| crystal | case | theory | remark | ⁶⁷Zn quadrupole coupling constant (C_Q) [MHz] |
|---|---|---|---|---|
| amorphous GaZnO_x (Ga/Zn = 1/1) | Zn atom (bonded to 4 O; 3.93 Å from the defect) at an O vacancy holding one H (charge -1; as H on metal; the missing O was bonded to 2 Ga and 1 Zn; nearest metals Zn at 1.7 Å, Ga at 1.7 Å, Ga at 2.1 Å, Zn at 3.4 Å and Ga at 3.5 Å) | HSE06 on r²SCAN geometries | such values missed their lab check; a learned potential made the glass; metals trap two of the electrons | -12.4 |